Heusler InAg2Li; r2SCAN meta-GGA; elastic shear modulus 19.2 GPa; elastic modulus 52.8 GPa; Poisson's ratio ν 0.37; density 7.90 g/cc; bulk modulus −V(∂P/∂V) 70.2 GPa; universal anisotropy index A^U 6.6
Ti4CBi2N in P-3m1; r2SCAN meta-GGA; N(EF) including spin-orbit coupling 0.64 per eV per atom
TiLa3N4 in Pmn2_1; r2SCAN meta-GGA; average QTAIM charge of La 1.69 e; average QTAIM charge of Ti 1.94 e; average QTAIM charge of N -1.75 e
Al3InZn4Ca2 in P-4m2; r2SCAN meta-GGA; mean imaginary part of the interband dielectric function from 800 to 2500 nm 16
IrFeCd2O6 in P2_1/c; r2SCAN+U; maximum spin moment within an atomic sphere 3.94 μB; altermagnetic stabilisation energy, min E_other − min EAM -13 meV per magnetic atom
VCrO3 in P-1; HSE06 hybrid DFT; magnitude of the largest Cr magnetic moment within atomic spheres 2.43 μB; magnitude of the largest V magnetic moment within atomic spheres 1.51 μB
Bi2Pd2Eu in P4/nmm; r2SCAN+rVV10; Pd–Bi nearest-neighbor distance 2.65 Å; Eu–Pd nearest-neighbor distance 3.49 Å
Fe2F5·2H2O in C2/c; r2SCAN+U; magnetization M 0.0 Bohr magnetons per atom; vs measured: Fe2F5(H2O)2 (Imma): saturation moment per atom = 0.0631 μB
Pd2Ni2TiHf2As4 in Pm; r2SCAN meta-GGA; C11 203 GPa; C12 109 GPa; C13 94.9 GPa; C22 207 GPa; C23 109 GPa; C33 267 GPa
IrTaTi2 in P4_2/mmc; r2SCAN meta-GGA; magnetization M 0.0 Bohr magnetons per atom
TlKH2Cl4 in I422; r2SCAN shifted to the HSE06 gap; no(589 nm) 1.85; nc(589 nm) 1.75
CrSnSbO6 in P42nm, 121Sb Mössbauer spectrum; r2SCAN meta-GGA; isomeric shift of Sb referred to InSb 8.14 mm/s; Sb quadrupole interaction eQV_zz 2.06 mm/s; electric field gradient Vzz at Sb -4.69 ×10²¹ V/m²; electric field gradient asymmetry η at the antimony nucleus 0.59
Al2Pd7Sr3 in R-3m; r2SCAN meta-GGA; product of resistivity and electron mean free path along the least favourable axis 29.1 ×10⁻¹⁶ Ω m²
Mn2InPaO6 in R3; r2SCAN+U; hole effective mass in the ab plane 4.5 mₑ; hole effective mass along the c axis 6.3 mₑ
Na2MnPuS4 in P2/m; r2SCAN meta-GGA; maximum spin moment within an atomic sphere 4.35 μB
CsUH2Cl8 in P-1; r2SCAN+rVV10; heat of formation -1.7 eV/atom